DFT results

When monoclinic Fe2 Ge3 Sc4 Si1 [No. 8] is calculated with HSE06 (remark: doubtful: it includes the strain energy of another functional's geometry), the mixing energy relative to FeSc$_{2}$Si$_{2}$ and FeSc$_{2}$Ge$_{2}$ in the Immm structure is -33.19 meV/atom.